As substituting for Ge (9-fold site) in Y5Ge3 [Fmmm] (1 in 12) was studied in r²SCAN+rVV10, where its electronic DOS in a window of about ±0.4 eV centered on the Fermi energy equals 0.893 states/eV per atom.

Sr substituting for Cs in Cs2KNiF6 [Fm-3m] (1 in 8) was studied in AM05, where its electronic DOS in a window of about ±0.4 eV centered on the Fermi energy equals 0.410 states/eV per atom, its spin polarization ratio near the Fermi energy equals -16.02 %, its net μ$_{spin}$ per cell equals 6.915 μ_B and its largest local spin magnetic moment μ$_{spin}$ equals 1.877 μ_B.

Within r²SCAN, a neutral H interstitial in Fe2Pd7 [Fmmm] (27-atom cell) is found to have an electronic DOS in a window of about ±0.4 eV centered on the Fermi energy of 0.615 states/eV per atom, a spin polarization ratio near the Fermi energy of -52.89 %, a net μ$_{spin}$ per cell of 27.09 μ_B and a largest local spin magnetic moment μ$_{spin}$ of 3.568 μ_B.

Within LDA (VWN), W$_2$TaB$_6$ [No. 166] is found to have an electronic DOS in a window of about ±0.4 eV centered on the Fermi energy of 0.330 states/eV per atom.

Within optB88-vdW, Al$_4$N$_3$P [No. 156] is found to have an electronic DOS in a window of about ±0.4 eV centered on the Fermi energy of 0.049 states/eV per atom.

Within SCAN, Tl$_2$PdF$_5$ [No. 123] is found to have an electronic DOS in a window of about ±0.4 eV centered on the Fermi energy of 0.096 states/eV per atom.

$\mathrm{Re_{Fe}}$ in Fe$_2$RuBa$_3$O$_9$ [No. 164] (site fraction 1/4) was studied in r²SCAN+rVV10, where its electronic DOS in a window of about ±0.4 eV centered on the Fermi energy equals 0.193 states/eV per atom, its spin polarization ratio near the Fermi energy equals -51.88 %, its net μ$_{spin}$ per cell equals 18.88 μ_B and its largest local spin magnetic moment μ$_{spin}$ equals 3.950 μ_B.

Within SOGGA, MnCu$_2$AgSe$_4$ [No. 121] is found to have an electronic DOS in a window of about ±0.4 eV centered on the Fermi energy of 0.519 states/eV per atom, a spin polarization ratio near the Fermi energy of 45.49 % and a largest local spin magnetic moment μ$_{spin}$ of 2.661 μ_B.

CuPt$_3$Y$_2$Ge$_4$ [No. 115] was studied in HISS, where its electronic DOS in a window of about ±0.4 eV centered on the Fermi energy equals 0.314 states/eV per atom.

Within LDA, $\mathrm{Mg_{Co}}$ in Heusler AlCo$_2$Nb (Mg doping level: 25%) is found to have an electronic DOS in a window of about ±0.4 eV centered on the Fermi energy of 0.703 states/eV per atom, a spin polarization ratio near the Fermi energy of -13.83 %, a net μ$_{spin}$ per cell of 1.295 μ_B and a largest local spin magnetic moment μ$_{spin}$ of 0.782 μ_B.

Within HSE03, $\mathrm{Sc_{Ca}}$ (12-fold site) in Pd$_9$Ca$_3$B$_2$Ge [No. 147] (site fraction 1/9) is found to have an electronic DOS in a window of about ±0.4 eV centered on the Fermi energy of 0.293 states/eV per atom.

Within r²SCAN, La$_4$Si$_3$ [No. 220] is found to have an electronic DOS in a window of about ±0.4 eV centered on the Fermi energy of 0.434 states/eV per atom.

Within PBEsol, $\mathrm{Ga_{Al}}$ in L12 titanium trialuminide (site fraction 1/48) is found to have an electronic DOS in a window of about ±0.4 eV centered on the Fermi energy of 0.539 states/eV per atom.

Within r²SCAN, AlZn$_5$Ag$_2$ [No. 139] is found to have an electronic DOS in a window of about ±0.4 eV centered on the Fermi energy of 0.276 states/eV per atom.

Within PBEsol, $\mathrm{Au_{Pt}}$ in PtHf$_6$Ge$_2$ [No. 157] (site fraction 1/6) is found to have an electronic DOS in a window of about ±0.4 eV centered on the Fermi energy of 0.827 states/eV per atom.

Within AM05, neutral $\mathrm{v_{Zn}}$ in ZnPd$_4$YMg$_2$ [No. 166] (supercell of 32 atoms) is found to have an electronic DOS in a window of about ±0.4 eV centered on the Fermi energy of 0.426 states/eV per atom.

Within vdW-DF3-opt1, Ga$_4$CuRh$_3$Sr$_2$ [No. 115] is found to have an electronic DOS in a window of about ±0.4 eV centered on the Fermi energy of 0.521 states/eV per atom.

Rh$_{12}$Ti$_{19}$Ta [No. 139] was studied in r²SCAN+SOC, where its electronic DOS in a window of about ±0.4 eV centered on the Fermi energy equals 0.795 states/eV per atom.

Within r²SCAN, $\mathrm{Rh_{Ti}}$ (site 1 of 2) in γ-trititanium pentaoxide (site fraction 1/12) is found to have an electronic DOS in a window of about ±0.4 eV centered on the Fermi energy of 0.569 states/eV per atom.

MoNbS$_4$ [No. 59] was studied in HSE06+D3(BJ), where its electronic DOS in a window of about ±0.4 eV centered on the Fermi energy equals 0.307 states/eV per atom.

Within SCAN+rVV10, $\mathrm{Mn_{Al}}$ (site 1 of 2) in D022 vanadium trialuminide [No. 139] (Mn doping level: 16.7%) is found to have an electronic DOS in a window of about ±0.4 eV centered on the Fermi energy of 0.464 states/eV per atom, a spin polarization ratio near the Fermi energy of -28.75 %, a net μ$_{spin}$ per cell of 6.009 μ_B and a largest local spin magnetic moment μ$_{spin}$ of 3.631 μ_B.

A neutral Ru vacancy in Ta2Ru [Cmcm] (36-atom cell) was studied in r²SCAN+SOC, where its electronic DOS in a window of about ±0.4 eV centered on the Fermi energy equals 0.652 states/eV per atom.

Bi$_2$EuO$_4$Br [No. 123] was studied in BEEF-vdW, where its electronic DOS in a window of about ±0.4 eV centered on the Fermi energy equals 0.492 states/eV per atom, its spin polarization ratio near the Fermi energy equals 98.08 % and its largest local spin magnetic moment μ$_{spin}$ equals 6.024 μ_B.

Ti$_5$Ba$_2$O$_9$ [No. 123] was studied in HISS, where its electronic DOS in a window of about ±0.4 eV centered on the Fermi energy equals 0.228 states/eV per atom.